Computed values

According to r2SCAN, a (10-13) slab of hexagonal UCo4B (uranium cobalt boride) (space group P6/mmm) has a surface energy of 2.38 J/m². At the vdW-DF3-opt2 level, a (111) slab of orthorhombic YAlC (yttrium aluminum carbide) (space group Cmcm) shows a surface energy of 1.06 J/m². At the r2SCAN level, an orthorhombic dirubidium oxalate(021) slab (space group Pbam) shows a surface energy of 0.23 J/m². According to PBEsol, a Cr3Si-type trimolybdenum silicide(211) slab has a surface energy of 2.98 J/m². At the r2SCAN level, a monoclinic K2NaBP2(110) slab (space group C2/m) shows a surface energy of 0.37 J/m². At the r2SCAN level, a triclinic Zn15SnGe16As8P24(11-2) slab (space group P1) shows a surface energy of 0.77 J/m². At the r2SCAN level, an orthorhombic ytterbium dibromide(210) slab (space group Pbca) (remark: perhaps lowered by a distortion) shows a surface energy of 0.35 J/m². At the r2SCAN level, the (211) surface of Zr3Ga2 (space group P4/mbm) shows a surface energy of 1.82 J/m². According to r2SCAN, the (010) surface of YCu6Al6 (space group Immm) has a surface energy of 1.58 J/m². According to r2SCAN, a (110) slab of tetragonal CuHg2GaSe4 (copper mercury gallium selenide) (space group I-42m) has a surface energy of 0.29 J/m². According to r2SCAN, a sulvanite copper niobium sulfide(110) slab (space group P-43m) has a surface energy of 0.65 J/m². According to r2SCAN, an antiperovskite Ca3BiN(110) slab has a surface energy of 0.99 J/m². At the r²SCAN+rVV10 level, the (105) surface of Y4PtSe3 (space group I4/mmm) shows a surface energy of 1.07 J/m². At the r2SCAN level, a (210) slab of tetragonal LaPd4As2 (lanthanum palladium arsenide) (space group P42/mnm) shows a surface energy of 1.18 J/m². At the r²SCAN+rVV10 level, a rhombohedral ZnAlSbTe(11-20) slab (space group R3m) shows a surface energy of 0.60 J/m². At the PBEsol level, a spinel zinc gallium oxide(311) slab (remark: may be polar) shows a surface energy of 1.42 J/m². At the r2SCAN level, the (001) surface of Fe3Ni6Ga (space group P21/m) shows a surface energy of 2.26 J/m². At the r2SCAN level, a monoclinic silver(I) tellurate(001) slab (space group C2/c) (remark: may be polar) shows a surface energy of 0.66 J/m². At the r2SCAN level, the (101) surface of CePd2Si2 (space group I4/mmm) shows a surface energy of 1.51 J/m². At the PBEsol level, a (111) slab of cubic Cr3RhN (chromium rhodium nitride) (space group Pm-3m) shows a surface energy of 2.84 J/m². According to r2SCAN, a monoclinic Sc3BC3(010) slab (space group C2/m) has a surface energy of 1.24 J/m². According to r2SCAN, the (10-1) surface of Sc3Sb2Se (space group C2/m) has a surface energy of 0.51 J/m². At the r²SCAN+rVV10 level, the (30-31) surface of SrAl5 (space group P6/mmm) shows a surface energy of 1.00 J/m². At the r2SCAN level, a (001) slab of orthorhombic Mn2CoGa intermetallic (space group Imm2) shows a surface energy of 1.84 J/m².